First-principles data

Task: estimate the r²SCAN+rVV10 result for the band of the C-H stretch of CH3 bonded to N (the lower in wavenumber of 2 such; 2 modes per cell) at the reacting site after the step SiMe3* → SiMe2* + Me* (earlier: SiMe3(NMe2) dissociates at its bond to NMe2) on pristine Ir(111) slab (cell area 1.0 nm²) (remark: such values missed their lab check in r2SCAN+rVV10; the product may have lower forms).
Answer: harmonic vibrational frequency (intensity-weighted average) 2840 cm⁻¹, anharmonic vibrational frequency in the Morse approximation 2675 cm⁻¹ and harmonic vibrational frequency upon H-to-D isotopic substitution 2061 cm⁻¹

Q: What does PW6B95-D3(BJ)//ωB97X-D3(BJ) give for gas-phase SiH2Cl2 activation by IrCl3 through oxidative addition to yield Ir(SiH2Cl)Cl4 (remark: the same calculation in ωB97M-V missed its lab check on transition metals' reaction enthalpies; a species has a lower, rearranged form; strong spin-orbit coupling is left out; an atom bridges the metal and another atom in the product)?
A: The Δ_rH(298 K) is -26.6 kJ/mol.